Simulation summary

compound; symmetry; system; theory; remark; result; lab value
Cs3Ag2Cl5; P4/mmm; -; DFT (PBE); doubtful; harmonic mean of the directional hole effective masses 1.307 m₀; -
SnSi4C3Ge2; R3m; at 4.5 GPa; PET-OMat-S (machine-learned potential); -; cell volume per atom 15.0 Å³/atom; -
ordered Zr0.25Ti0.75O2; P2/m; -; DFT (PBE); -; "length of lattice vector a 4.696 Å; lattice constant b 3.052 Å; cell length c 9.410 Å; D_calc 4.467 g/cm^3; ⟨dNN⟩ 1.989 Å; lattice parameter β (conventional cell) 90.19 deg"; -
FeGa2Te4; P-42m; -; MACE-MPA-0 (machine-learned potential); -; bulk elastic modulus 34 GPa; -
AlTaO4; Cmmm; +3.6% shear strain between [100] and [001]; PET-OMAD-S (machine-learned potential); without LO-TO splitting; maximum zone-center phonon frequency (no LO-TO splitting) 832 1/cm; -
Mn2HgS3; Imm2; spins ferromagnetic; DFT (PBE); -; net spin moment 1.67 Bohr magnetons per atom; -
Li2AgP; P6_3/mmc; -; revPBE; -; calculated band-gap energy 0.00 eV; -
ordered Ga0.75Al0.25N; P3m1; +1% biaxial strain in the (10-10) plane; GW (G0W0@PBE); -; calculated band-gap energy 3.40 eV; Ga0.75Al0.25N (alloy, amorphous): optical gap 4.1 eV (film, from transmission cutoff near 300 nm, UV-visible transmission)